{"formula": "Hf3TiGe2", "sg": "Fmm2", "xc": "OFR2", "volume [Å³/atom]": 18.1}
{"formula": "Sc2TaNbO8", "sg": "C2", "xc": "PBEsol", "remark": "doubtful", "m_h* (harmonic average over directions) [m0]": 2.199}